Simulation summary

According to r2SCAN, YGe₃N₃ (space group P2₁/c) has a net moment of 0.00 μB per atom.

At the HSE06 level, TaHf₁₂Sr₄TlO₃₂ (space group P-1) shows a net moment of 0.00 μB per atom.

At the r2SCAN level, RuY₃GdI₅ (space group P4₂/nnm) shows a net moment of 0.00 μB per atom.

According to HSE06+D3, CrPdSe₃ (space group P-31m) (remark: the magnetic order is undecided) has a net moment of 0.00 μB per atom.

At the r2SCAN+rVV10 level, La2CoSb3 (space group P21/m) (remark: the magnetic order is undecided) shows a net moment of 0.31 μB per atom.

At the r2SCAN+rVV10 level, ordered Hg₀.₅Zn₀.₅As₂ (space group P4₁) shows a net moment of 0.00 μB per atom.

According to r2SCAN, Au2Hf2O5 (space group P2/m) has a net moment of 0.00 μB per atom.

According to r2SCAN, CoPd7Ga4 (space group P21/m) has a net moment of 0.00 μB per atom.

According to r2SCAN, LiAsN₂ (space group I-42d) has a net moment of 0.00 μB per atom.

At the r2SCAN level, Co2Hf2NbN5 (space group P63/mmc) shows a net moment of 0.00 μB per atom.

According to r2SCAN+rVV10, Ga₂NiSb₃ (space group P2₁) has a net moment of 0.00 μB per atom.

According to r2SCAN+U, TcFe₂O₅ (space group P-3c1) has a net moment of 0.00 μB per atom.

At the r2SCAN level, AlGe5 (space group P-1) shows a net moment of 0.00 μB per atom.

According to r2SCAN, Cs4WS5 (space group P213) has a net moment of 0.00 μB per atom.

According to r2SCAN, D019 ZrNi3 (space group P63/mmc) has a net moment of 0.00 μB per atom.

At the r2SCAN level, Rb₄KBaMg₈Ga₈(NO)F₄₈·2H₂O (space group P1) shows a net moment of 0.00 μB per atom.